First-principles data

When a Ga atom (bonded to 4 O; 3.94 Å from the defect) at interstitial H (charge -1; as H on metal; nearest metals Zn at 1.6 Å, Zn at 1.7 Å, Zn at 2.9 Å, Zn at 3.1 Å and In at 3.3 Å) in low-density a-InGaZnO4 (ρ = 5.53 g/cm³) is calculated with DFT (r2SCAN) (remark: not checked against measurements; a learned potential made the glass; usually not the lowest form at this charge; without the cell's charged background, about 0.2 eV higher per unit of positive charge; with the core hole its sign may differ), the initial-state Ga 1s core-level binding energy shift relative to the Ga average in the defect-free film is 0.52 eV and the initial-state ΔBE(Ga 1s) vs. the same atom without the defect is -0.01 eV.